Calculated properties

formula  space group  system  experiment  method  result
NaIrSe2  P63/mmc  -  -  self-consistent phonons (a learned potential corrected by r2SCAN+rVV10, on DFT's structure as the potential relaxed it when warm)  vibrational free energy at 300 K by SCPH in a potential corrected to r2SCAN -22.1 meV per atom; volume at 300 K by SCPH in a potential corrected to r2SCAN 20.85 Å³ per atom; anharmonicity σ at 300 K by SCPH in a potential corrected to r2SCAN+rVV10 0.17
LiNbO3-type NiTiO3  -  -  -  derived from displacements and Berry phases for the dielectric response (r2SCAN+U)  mean frequency of the polar vibrations 305 cm⁻¹
Mg2As2Te2S3  P-3m1  -  -  r2SCAN+rVV10  magnetic moment 0.0 μB/atom
Zr5Cu4  I4/mmm  -  -  r²SCAN  spin polarisation of the current, negative for the minority spin 0.00 %; lowest plasma frequency of any direction 1.21 eV; highest plasma frequency of any direction 3.76 eV; resistivity times mean free path 18.7 10⁻¹⁶ Ω m²; resistivity times mean free path, along the best axis 13.3 10⁻¹⁶ Ω m²; resistivity times mean free path, along the worst axis 99.5 10⁻¹⁶ Ω m²
Ag2AlBO4  I-4  -  -  B3LYP  magnetic moment 0.0 μB/atom
Hf4Ni4Ga2SbAs  Pm  -  -  r²SCAN  density 11.24 g/cm³; energy above competing phases 105 meV/atom; cohesive energy 5.25 eV/atom; states at Fermi level 0.26 per eV per atom
Bi2MnFeO6  P1  -  -  HSE  formation energy -1.4 eV/atom
SrCuZn2  Cmcm  -  -  r²SCAN  volume 21 Å³/atom
Tl2CaTe2  R-3m  temperature: 300  -  Boltzmann equation in r2SCAN+rVV10  mean lattice thermal conductivity in r2SCAN with dispersion forces at 300 K 1.15 W/(m K); lattice thermal conductivity in its worst direction at 300 K by the Boltzmann equation in r2SCAN 1.09 W/(m K); ratio of the best direction's lattice thermal conductivity to the worst's at 300 K by the Boltzmann equation in r2SCAN 1.09; mean width of the phonons, as a share of their frequency, at 300 K by the Boltzmann equation in r2SCAN 3.60 %; share of the lattice thermal conductivity that is tunnelling between modes at 300 K by the Boltzmann equation in r2SCAN 9.00 %
Lu2CuFeO6  P21/c  -  -  r2SCAN+U  volume 11 Å³/atom
Bi3Re3O11  Pn-3  gap: HSE06, wavelength: 248, period: 100, width: 30, height: 150  -  Meep, on r2SCAN  wire-grid extinction ratio at 248 nm 32.2 dB; wire-grid transmittance at 248 nm 45 %
LuVSe2  R-3m  -  -  r²SCAN  density 7.82 g/cm³; energy above competing phases 248 meV/atom; cohesive energy 4.84 eV/atom; states at Fermi level 0.64 per eV per atom
YRh(BO3)2  R32  -  -  r2SCAN, Reuss's bound at 300 K  Reuss bulk modulus at 300 K by r2SCAN 169.3 GPa
K3Fe2O4  Fdd2  -  -  r2SCAN+U  calculated least direct gap 1.79 eV
ScAl3O6  C2/m  -  -  r²SCAN  formation energy -3.4 eV/atom
Al2SiO5  Pnnm  temperature: 300  thermal conductivity = 7.57 W/(m K) (andalusite, polycrystal, 298 K)  Boltzmann equation in PET-MAD, on a structure that the potential relaxed and DFT didn't  mean lattice thermal conductivity at 300 K by the Boltzmann equation in a learned potential 10.54 W/(m K); lattice thermal conductivity in its best direction at 300 K by the Boltzmann equation in a learned potential 13.07 W/(m K); lattice thermal conductivity in its worst direction at 300 K by the Boltzmann equation in a learned potential 7.42 W/(m K); ratio of the best direction's lattice thermal conductivity to the worst's at 300 K by the Boltzmann equation in a learned potential 1.76; mean lattice thermal conductivity with one isotope of each element at 300 K by the Boltzmann equation in a learned potential 10.56 W/(m K); mean width of the phonons, as a share of their frequency, at 300 K by the Boltzmann equation in a learned potential 1.78 %